Calculated properties

| Formula | System | Method | Rh–O distance in the transition state, breaking bond [Å] | Absolute value of the transition-state imaginary frequency, frozen slab [cm⁻¹] | Bader charge on the adsorbate in the transition state (net) [e] |
|---|---|---|---|---|---|
| the reaction Rh(C2H4)2(acac)* → Rh(C2H4)2* + acac* on Rh(211) precovered with 11.2 B per nm² | 1.78 nm² cell, acac: acetylacetonate | rev-vdW-DF2 | 2.52 | 36 | -0.84 |